Simulation summary

Calculations on TiVSiGe in Cm, No. 8 with DFT (PBEsol) yield an avg. distance from Ge to its 12 NNs of 2.734 Å and an avg. distance from Si to its 12 NNs of 2.728 Å. Calculations on Ca12SiGe3O4 in Pmm2, No. 25 with DFT (PBEsol) yield an avg. distance from Ge to its 12 NNs of 3.312 Å.